Calculated properties

bare monoclinic HfO2(001), C atom (bonded to 3 C and Ru) of intact adsorbed Ru(EtCp)2, coverage 0.95 per nm² / r2SCAN ΔSCF on r2SCAN+rVV10 geometries (remark: its lab check passed, but had no case like this; the surface is metastable, as it has a lower form; partly dissociated, with a bond stretched by over 18%; a bond of the surface opens) / BE(C 1s) relative to E_vac of the surface prior to adsorption (single-line experimental calibration) 290.63 eV
α-cristobalite SiO2(101) with 4.9 single silanols per nm², C atom (in C2H7GaN; bonded to 3 H and C) of the adsorbed product of the step O-GaEt2* + NH3 → O-GaEt(NH2)* + C2H6 (earlier: GaEt3 binds at O-H and loses Et as C2H6), coverage 0.61 per nm² / PBEsol ΔSCF on r2SCAN+rVV10 geometries (remark: its lab check passed, but had no case like this; the product may have lower forms) / BE(C 1s) relative to E_vac of the surface prior to adsorption (single-line experimental calibration) 290.31 eV
hydroxylated anatase TiO2(001) surface (4.7 terminal OH/nm²), C atom (in C4H10AlO; bonded to 3 H and Al) of the adsorbed product of the step O-H* + AlMe2(OiPr) → O-AlMe(OiPr)* + CH4, adsorption density 0.78 nm⁻² / r2SCAN ΔSCF on r2SCAN+rVV10 geometries (remark: its lab check passed, but had no case like this; the real surface's full reconstruction is left out; the product may have lower forms) / BE(C 1s) relative to E_vac of the surface prior to adsorption (single-line experimental calibration) 288.61 eV
bare, unpassivated (100) TiN, C atom (in C9H17N2Zr; bonded to H, 2 C and Zr; one of 5 alike) of the adsorbed product of the step ZrCp(NMe2)3 → Zr(C5H5)(NMe2)2* + NMe2*, adsorption density 0.86 nm⁻² / PBEsol ΔSCF on r2SCAN+rVV10 geometries (remark: its lab check passed, but had no case like this; the program warned about the relaxation's electronic state; the product may have lower forms) / C 1s binding energy (referenced to the Fermi level, calibrated to one measured line) 285.22 eV
bare Mo(110), C atom (bonded to 3 H and Al) of intact adsorbed AlMeCl2, coverage 0.89 per nm² / PBEsol ΔSCF on r2SCAN+rVV10 geometries (remark: its lab check passed, but had no case like this; at best metastable, as a reacted form is lower; a charge-transfer final state, so the main line may lie higher) / C 1s binding energy (referenced to the Fermi level, calibrated to one measured line) 283.42 eV
Ru(0001), with a quarter layer of O in hcp hollows (2×2), C atom (bonded to O and 2 C; one of 2 alike) of intact adsorbed 2,2,6,6-tetramethyl-3,5-heptanedione (enol), coverage 0.57 per nm² / r2SCAN ΔSCF on r2SCAN+rVV10 geometries (remark: its lab check passed, but had no case like this) / C 1s binding energy (referenced to the Fermi level, calibrated to one measured line) 285.66 eV
hydroxylated α-Al2O3(0001) (5.1 terminal OH/nm², 5.1 bridging OH/nm²), C atom (bonded to 3 H and C; 1.8 Å above the adsorbate-free surface's top heavy atom) of intact adsorbed acetylacetone (enol), adsorption density 0.73 nm⁻² / PBEsol ΔSCF on r2SCAN+rVV10 geometries (remark: a bond of the surface opens) / BE(C 1s) relative to E_vac of the surface prior to adsorption (single-line experimental calibration) 291.21 eV
clean (0001) surface of β-Si3N4, C atom (bonded to 3 H and C) of intact adsorbed Pt(MeCp)Me3, adsorption density 0.67 nm⁻² / r2SCAN ΔSCF on r2SCAN+rVV10 geometries (remark: its lab check passed, but had no case like this; the surface is metastable, as it has a lower form; partly dissociated, with a bond stretched by over 18%; at best metastable, as a reacted form is lower) / BE(C 1s) relative to E_vac of the surface prior to adsorption (single-line experimental calibration) 291.16 eV
clean wurtzite ZnO(10-10), C atom (in C4H10AlO; bonded to H, O and 2 C) of the adsorbed product of the step AlMe2(OiPr) → AlMe(OiPr)* + Me*, adsorption density 0.75 nm⁻² / PBEsol ΔSCF on r2SCAN+rVV10 geometries (remark: its lab check passed, but had no case like this; the product may have lower forms) / BE(C 1s) relative to E_vac of the surface prior to adsorption (single-line experimental calibration) 291.62 eV
AlN(10-10) with one NH2 adsorbed at each top-layer Al site and one H at each top-layer N site, C atom (bonded to 3 H and Al; C-Al 1.97 Å) of intact adsorbed AlMe2Cl, adsorption density 1.08 nm⁻² / PBEsol ΔSCF on r2SCAN+rVV10 geometries (remark: its lab check passed, but had no case like this) / BE(C 1s) relative to E_vac of the surface prior to adsorption (single-line experimental calibration) 287.63 eV